DFT results

1. aqueous [Sn(C2H4NO2)2(OH)2], distorted octahedral, singlet, ligand bound by 2 amine N and 2 carboxyl O; ligand, in any protonation state: glycinate: ωB97M-V/SMD//B3LYP-D4 with no outer waters smallest Sn–O_carboxyl WBI 0.39, maximum Sn–O(carboxyl) Wiberg bond index (WBI) 0.40, Wiberg bond order of the Sn–N(amine) bond 0.41, lowest Sn–OH Wiberg bond index 0.62, greatest Wiberg bond index from Sn to a hydroxido ligand 0.63